DFT results

monoclinic Ga2O3, Be(Ga) defect, 4-fold O-coordinated Ga site, mean distance 1.84 Å, total magnetic moment 1 μB for q = 0 and 0 μB for q = -1 | r2SCAN (remark: from an extrapolated curve; such barriers missed their lab check, and real ones can be far lower) | non-radiative electron-capture barrier by Marcus theory, starting from charge state 0 0.75 eV
4H-SiC (P6_3mc, No. 186), Mg(Si)-Mg(Si), hk configuration on the Si sublattice, M = 2 μB (q = 0) and 3 μB (q = -1), metastable geometry in the -1 charge state | r2SCAN (remark: the spin is unsure; may be a broken-symmetry spin state; such barriers missed their lab check, and real ones can be far lower) | Marcus activation energy for hole capture by the defect in charge state -1 0.05 eV
zinc-blende ZnS (F-43m), Au on Zn's site, net spin 1 μB at charge 0 and 0 μB at charge -1 | DD-r2SCAN (remark: such barriers missed their lab check, and real ones can be far lower) | Marcus activation energy for hole capture by the defect in charge state -1 0.65 eV
wurtzite GaN, Cd(Ga)-Ca(Ga), overall spin moment 0 μB when the defect charge is 0, 1 μB when it is -1 | HISS (remark: the spin is unsure; may be a broken-symmetry spin state; such barriers missed their lab check, and real ones can be far lower) | Marcus activation energy for hole capture by the defect in charge state -1 0.00 eV
c-Si, Te(Si)-S(Si), overall spin moment 1 μB when the defect charge is +1, 0 μB when it is 0 | DD-r2SCAN (remark: depends on the cell's size; such barriers missed their lab check, and real ones can be far lower) | non-radiative electron-capture barrier by Marcus theory, starting from charge state +1 0.29 eV
monoclinic ZrO2 (P2_1/c, No. 14), Mg(Zr) defect, overall spin moment 2 μB when the defect charge is +2, 1 μB when it is +1 | HISS (remark: the same atoms are lower as another defect; the carrier changes its orbital on the way; the host also self-traps holes; such barriers missed their lab check, and real ones can be far lower) | Marcus activation energy for hole capture by the defect in charge state +1 0.05 eV
cubic GaAs, Ir(Ga) defect, overall spin moment 0 μB when the defect charge is +2, 1 μB when it is +1 | HSE06 (remark: such barriers missed their lab check, and real ones can be far lower) | non-radiative electron-capture barrier by Marcus theory, starting from charge state +2 1.93 eV | classical activation energy for hole capture at charge +1, from the CC diagram 0.00 eV | Marcus activation energy for hole capture by the defect in charge state +1 0.00 eV
α-quartz SiO2 (P3_221, No. 154), Li(i)-C(O), overall spin moment 1 μB when the defect charge is +2, 2 μB when it is +1, metastable arrangement when it is +1 | DD-r2SCAN (remark: one charge is never the lowest (negative U); the pair isn't bound at some charges; one vibration describes it poorly; the carrier changes its orbital on the way; such barriers missed their lab check, and real ones can be far lower) | non-radiative electron-capture barrier by Marcus theory, starting from charge state +2 0.44 eV
o-HfO2 (Pca2_1, No. 29), Si(Hf) defect, overall spin moment 1 μB when the defect charge is +1, 0 μB when it is 0 | HISS (remark: the carrier changes its orbital on the way; such barriers missed their lab check, and real ones can be far lower) | non-radiative electron-capture barrier by Marcus theory, starting from charge state +1 1.80 eV | Marcus activation energy for hole capture by the defect in charge state 0 0.02 eV
cassiterite (SnO2), V(Sn) defect, overall spin moment 1 μB when the defect charge is -1, 2 μB when it is -2, metastable arrangement when it is -1 | DD-r2SCAN (remark: may be a broken-symmetry spin state; one charge is never the lowest (negative U); the carrier changes its orbital on the way; such barriers missed their lab check, and real ones can be far lower) | non-radiative electron-capture barrier by Marcus theory, starting from charge state -1 0.03 eV | Marcus activation energy for hole capture by the defect in charge state -2 0.24 eV
alpha-Al2O3 (R-3c, No. 167), Ta(Al) defect, overall spin moment 3 μB when the defect charge is -1, 2 μB when it is -2 | r2SCAN (remark: one vibration describes it poorly; from an extrapolated curve; such barriers missed their lab check, and real ones can be far lower) | non-radiative electron-capture barrier by Marcus theory, starting from charge state -1 0.57 eV | Marcus activation energy for hole capture by the defect in charge state -2 1.91 eV
HfZrO4 (Pc, No. 7), C(O) defect, O site, 2 Hf + 2 Zr neighbours at a mean 2.19 Å, net moment 1 μB at charge -1 and 0 μB at charge -2 | HISS (remark: one charge is never the lowest (negative U); the host also self-traps holes; such barriers missed their lab check, and real ones can be far lower) | Marcus activation energy for hole capture by the defect in charge state -2 1.44 eV